Task: estimate the DFT-r2SCAN result for the 197Au Mössbauer spectrum of PaRu2Au (space group P4/mmm).
Answer: quadrupole splitting ΔEQ of Au -1.04 mm/s, gold electric field gradient (Vzz) -9.82 ×10²¹ V/m² and EFG asymmetry parameter η at the Au site 0.00

Task: estimate the DFT-r2SCAN result for tetragonal Ti₂Pt₂Cu₂InAl (space group No. 115).
Answer: platinum electric field gradient (Vzz) 7.82 ×10²¹ V/m² and EFG asymmetry parameter η at the Pt site 0.38

Q: What does r2SCAN+rVV10 give for Ni2FeSe6 (space group C2/m)?
A: The largest spin magnetic moment in an atom-centered sphere is 1.63 Bohr magnetons.

Task: estimate the r2SCAN+rVV10 result for Tl2Hg2Se2S (space group P-1).
Answer: mercury electric field gradient (Vzz) 27.7 ×10²¹ V/m², EFG asymmetry parameter η at the Hg site 0.52, Hg quadrupolar coupling magnitude 259 MHz and highest ν_NQR(Hg) 135 MHz

Q: What does r2SCAN + SOC give for YMnSi2 (space group Cmcm)?
A: The μ_orb of Y (spins ∥ b) is 0.000 Bohr magnetons, the μ_orb of Mn (spins ∥ b) is 0.023 Bohr magnetons, the m_orb(Y) for M ∥ a is -0.002 Bohr magnetons and the m_orb(Mn) for M ∥ a is 0.024 Bohr magnetons.

Task: estimate the evGW0 result for BaV2O6·H2O (space group P212121) (on the r2SCAN structure).
Answer: calculated Eg^dir 6.01 eV

Task: estimate the r2SCAN with HSE06 band edges result for Br replacing Se in chalcopyrite AgAlSe₂ (remark: further charges may be stable).
Answer: (+1/−1) charge transition level above the VBM 2.25 eV and (+1/−1) charge transition level below the CBM 0.05 eV

Task: estimate the HSE06 + SOC result for electrons in NaB3H8 (space group Pmn21).
Answer: Seebeck coefficient α for a doping density of 1e+18/cm³ at 600 K -706 μV/K, Seebeck coefficient α for a doping density of 1e+19/cm³ at 600 K -508 μV/K, Seebeck coefficient α for a doping density of 1e+20/cm³ at 600 K -311 μV/K and Seebeck coefficient α for a doping density of 1e+21/cm³ at 600 K -126 μV/K

Task: estimate the r2SCAN with HSE06 band edges result for Sb replacing Ge in rhombohedral CaGe(BO₃)₂ (space group No. 148) (at the chemical potential limit most favorable to the defect).
Answer: defect formation energy at mid-gap 0.38 eV

Task: estimate the r2SCAN+rVV10 result for cubic SiC₂N₄(111) grown on cubic magnesium stannide (111).
Answer: ideal work of separation 0.61 J/m^2

Q: What does r2SCAN+rVV10 give for orthorhombic BaPtBi (space group No. 74)?
A: The platinum electric field gradient (Vzz) is -31.1 ×10²¹ V/m² and the EFG asymmetry parameter η at the Pt site is 0.27.

Q: What does DFT-r2SCAN give for triclinic K₂Mg(H₂P₂O₇)₂·2H₂O (space group No. 2) (at T = 300 K)?
A: The κ_lat (a axis) is 1.5 W/(m K), the lattice thermal conductivity κl in the b direction is 1.3 W/(m K) and the κL along c is 1.5 W/(m K).

Task: estimate the r2SCAN with HSE06 band edges result for La replacing Ba in double perovskite Ba₂InTaO₆ (at the chemical potential limit most favorable to the defect) (remark: further charges may be stable).
Answer: defect formation energy at mid-gap 0.25 eV

Task: estimate the DD-RSH-CAM result for a missing Sr atom in cubic SrMgNiH₄ (space group No. 198) (remark: further charges may be stable).
Answer: (0/−1) charge transition level above the VBM 2.63 eV, (0/−1) charge transition level below the CBM 0.56 eV, (−1/−2) charge transition level above the VBM 2.81 eV and (−1/−2) charge transition level below the CBM 0.38 eV

Q: What does DFT-HSE06 give for monoclinic Rb₃U₂TiTe₆ (space group No. 12)?
A: The calculated Eg^dir is 0.77 eV.

Task: estimate the r2SCAN + SOC result for monoclinic Ta₂CoAs (space group No. 11).
Answer: MAE/V 0.082 MJ/m³ and magnetic anisotropy energy (MAE) 0.031 meV per magnetic atom

Task: estimate the r2SCAN with HSE06 band edges result for Sn replacing Bi in cubic Bi₃Al₅O₁₂ (space group No. 230) (at the chemical potential limit most favorable to the defect).
Answer: defect formation energy of the +1 charge state for EF at the valence band edge -0.41 eV

Task: estimate the r2SCAN with HSE06 band edges result for vanadium replacing Sc in orthorhombic Sc(TeO₃)F (space group No. 52) (Wyckoff 4d, x = 0.07, y = 0.25, z = 0.25).
Answer: (+2/+1) charge transition level above the VBM 0.35 eV

Q: What does DFT-r2SCAN give for hexagonal Y₃NiPt₂Sn₃ (space group No. 189)?
A: The platinum electric field gradient (Vzz) is 28.7 ×10²¹ V/m² and the EFG asymmetry parameter η at the Pt site is 0.00.

Q: What does r2SCAN with HSE06 band edges give for Mn replacing Cu in chalcopyrite CuAlS₂ (at the chemical potential limit most favorable to the defect)?
A: The defect formation energy of the +1 charge state for EF at the valence band edge is -0.87 eV.

Q: What does r2SCAN+rVV10 give for monoclinic HgCd₂Se₃ (space group No. 9)?
A: The Se rms displacement from equilibrium along a, ⟨u_a²⟩^(1/2), at 298 K is 0.141 angstrom, the RMS atomic displacement (Se, b axis, 298 K) is 0.140 angstrom and the root-mean-square displacement of selenium along the c axis at 298 K is 0.143 angstrom.

Task: estimate the r2SCAN+rVV10 shifted to the HSE06 gap result for trigonal CsInNpBr₆ (space group No. 149).
Answer: 589 nm absorption coefficient due to k-conserving transitions 9.9 per μm

Task: estimate the DFT-r2SCAN result for a neutral missing Ti atom in monoclinic CoTi₂S₄ (space group No. 12) (Ti-rich conditions) (remark: ends as Co on Ti's site, 4.5 Å from a vacancy of Co).
Answer: formation energy E_f 3.48 eV

Task: estimate the r2SCAN+rVV10 with HSE06 band edges result for hexagonal BaAg₅(112̄1) deposited on trigonal germanium dioxide (101̄0) (remark: this method failed a lab check: a barrier's change between two metals on one substrate).
Answer: n-type SBH 1.09 eV and p-type SBH 4.35 eV

Task: estimate the DFT-r2SCAN result for cubic TaNi₄Pd (space group No. 216).
Answer: Curie point 46 K, T_MFA 77 K and Curie–Weiss temperature 77 K

Task: estimate the DFT-r2SCAN result for the 197Au Mössbauer spectrum of orthorhombic Ti₂AuZn (space group No. 47).
Answer: quadrupole splitting ΔEQ of Au -1.84 mm/s, gold electric field gradient (Vzz) -17.0 ×10²¹ V/m² and EFG asymmetry parameter η at the Au site 0.37

Task: estimate the G0W0 and the Wannier-Mott model, for the lowest exciton, which may be dark or indirect result for α-GeSe (space group Pnma) (on the r2SCAN+rVV10 structure) (remark: with the binding by the Wannier–Mott model).
Answer: calculated optical gap 1.50 eV
Experiment gives it a band gap of 1.16 eV (orthorhombic).

Q: What does r2SCAN+rVV10 give for orthorhombic HgCd₂S₃ (space group No. 36)?
A: The Hg rms displacement from equilibrium along a, ⟨u_a²⟩^(1/2), at 298 K is 0.170 angstrom, the RMS atomic displacement (Hg, b axis, 298 K) is 0.177 angstrom, the root-mean-square displacement of mercury along the c axis at 298 K is 0.182 angstrom, the Cd rms displacement from equilibrium along a, ⟨u_a²⟩^(1/2), at 298 K is 0.142 angstrom, the RMS atomic displacement (Cd, b axis, 298 K) is 0.141 angstrom and the root-mean-square displacement of cadmium along the c axis at 298 K is 0.146 angstrom.

Q: What does r2SCAN+rVV10 shifted to the HSE06 gap give for triclinic ZnF₆ (space group No. 2)?
A: The reciprocal dispersive power is 20.

Task: estimate the r2SCAN+rVV10 result for monoclinic Mg₂CdSe₃ (space group No. 9).
Answer: Mg rms displacement from equilibrium along a, ⟨u_a²⟩^(1/2), at 298 K 0.127 angstrom, RMS atomic displacement (Mg, b axis, 298 K) 0.126 angstrom, root-mean-square displacement of magnesium along the c axis at 298 K 0.127 angstrom, Cd rms displacement from equilibrium along a, ⟨u_a²⟩^(1/2), at 298 K 0.137 angstrom, RMS atomic displacement (Cd, b axis, 298 K) 0.137 angstrom and root-mean-square displacement of cadmium along the c axis at 298 K 0.139 angstrom

Q: What does r2SCAN with HSE06 band edges give for interstitial O in M-type LuTaO₄ (space group No. 15) (remark: further charges may be stable)?
A: The PL band width W(300 K) for hole capture by the -1 state is 0.79 eV.

Q: What does DFT-r2SCAN give for LiPb(CO3)2 (space group R-3)?
A: The magnetic moment is 0.00 μB per atom.